First-principles data

C on O's site in α-Al2O3 [R-3c] (neutral, 2 unpaired electrons) was studied in PBEsol (partly with r²SCAN force constants) + T-matrix (remark: not checked against measurements; leaves out scattering by the defect's spin or reorientation), where its lowest resonant phonon-scattering frequency, sharp or broad, from the scattering phase shifts equals 8.4 THz.
Within r²SCAN on r²SCAN+rVV10 geometries, an O atom (in CO2; bonded to C) of reacted CO2 (inserted into a surface Si-Si bond) on F/Si(100)-(2×1) (1 ML, one F per dimer atom) (areal coverage of 0.85 per square nanometer) (remark: other products may be lower; less sure, as electrons probably drifted into a level that the hole pulls down) is found to have a Bader charge on core-ionised O, counting the hole's positive charge of -0.65 e and a gain in QTAIM electron population of the adsorbate due to the core hole (exaggerates the charge transfer) of 0.47.